With DFT-PBE, we obtain for GeSi$_3$C$_3$Sn [Cm, monoclinic] (biaxial ε$_∥$ = +1%, (100) plane) a density of states within about 0.2 eV of the Fermi level of 0.129 states/eV per atom, an energy relative to the unstrained cell of 2.708 meV/atom and a mean in-plane stress, positive in tension of 3.163 GPa. With TPSS, we obtain for hcp lutecium a density of states within about 0.2 eV of the Fermi level of 1.388 states/eV per atom and a mean Fermi velocity of 3.984 10⁵ m/s. Calculations on the manganese niobium phosphide MnNbP$_2$ [P-3m1, trigonal] with DFT-PBEsol yield a density of states within about 0.2 eV of the Fermi level of 0.575 states/eV per atom, a mean Fermi velocity of 3.130 10⁵ m/s, a spin polarisation near the Fermi level of -12.03 % and a largest spin moment on one atom of 2.115 μB. With DFT-PBE, we obtain for infinite-layer SrCuO$_2$ [P4/mmm, tetragonal] a density of states within about 0.2 eV of the Fermi level of 0.188 states/eV per atom, a mean Fermi velocity of 6.531 10⁵ m/s, a shear modulus (Hill average) of 66.18 GPa, a Young's modulus (Hill average) of 165.4 GPa, an elastic constant C11 of 237.7 GPa and an elastic constant C12 of 113.8 GPa. With DFT-r2SCAN, we obtain for dirhodium phosphide [Fm-3m, cubic] a density of states within about 0.2 eV of the Fermi level of 0.303 states/eV per atom, a mean Fermi velocity of 8.995 10⁵ m/s, a Young's modulus (Hill average) of 244.3 GPa, an elastic constant C11 of 512.8 GPa, an elastic constant C12 of 111.3 GPa and an elastic constant C44 of 50.75 GPa. With DFT-PBEsol, we obtain for the Sc-Nb-Sn compound ScNbSn$_4$ [F222, orthorhombic] (+3% (010) biaxial strain, out-of-plane dimension fixed) a density of states within about 0.2 eV of the Fermi level of 0.485 states/eV per atom, an energy relative to the unstrained cell of 28.90 meV/atom and a mean in-plane stress, positive in tension of 6.965 GPa. With DFT-PBEsol, we obtain for the strontium hafnium manganese oxide Sr$_2$HfMnO$_6$ [P4/mmm, tetragonal] (remark: not the ground state; doubtful) a density of states within about 0.2 eV of the Fermi level of 0.148 states/eV per atom and a spin polarisation near the Fermi level of 88.79 %. Calculations on VHfTa2Ge2 [Amm2] (at 6 GPa) with DFT-PBEsol yield a density of states within about 0.2 eV of the Fermi level of 0.712 states/eV per atom. With DFT-PBE, we obtain for PtCuGa [F-43m] a density of states within about 0.2 eV of the Fermi level of 0.436 states/eV per atom and a mean Fermi velocity of 8.763 10⁵ m/s. With r2SCAN+rVV10, we obtain for the tantalum tungsten sulfide TaWS$_4$ [P-6m2, hexagonal] (biaxial ε$_∥$ = +1.5%, (0001) plane) a density of states within about 0.2 eV of the Fermi level of 0.380 states/eV per atom. Calculations on W2MoN3 [Amm2] (-1.5% biaxial strain in the (010) plane) with BLYP yield a density of states within about 0.2 eV of the Fermi level of 0.550 states/eV per atom, an energy relative to the unstrained cell of 10.12 meV/atom and a mean in-plane stress, positive in tension of -10.52 GPa. With PBE+SOC, we obtain for Hf$_3$S$_2$Se$_3$Te [P3m1, trigonal] (+2.4% (0001) biaxial strain, out-of-plane dimension fixed) a density of states within about 0.2 eV of the Fermi level of 0.113 states/eV per atom.